Simulation summary

- AlTeI [Pnnm, orthorhombic]: r2SCAN meta-GGA volume per atom 39.5 Å³/atom